First-principles data

formula & symmetry & theory & heat of formation [eV/atom] \\
\hline
TmHO & R-3m & DFT (r2SCAN) & -2.55 \\